Computed values

| formula | case | functional | remark | initial-state ΔBE(Zn 1s) vs. the Zn mean in the defect-free film [eV] | change in the atom's initial-state Zn 1s binding energy on introducing the defect [eV] |
|---|---|---|---|---|---|
| reduced-density amorphous InGaZnO4 (ρ = 5.24 g cm⁻³) | Zn atom (bonded to 5 O; 2.50 Å from the defect) at interstitial H (charge -1; as a hydroxyl; nearest metals Zn at 2.5 Å, In at 2.7 Å, In at 2.9 Å, Zn at 3.0 Å and In at 3.4 Å) | r²SCAN | not checked against measurements; a learned potential made the glass; the structure isn't a minimum in HSE06; it may ionize in a larger cell; metals trap two of the electrons, and in HSE06 such forms are almost never as stable as charge +1; without the cell's charged background, about 0.2 eV higher per unit of positive charge; with the core hole its sign may differ | -0.36 | 0.03 |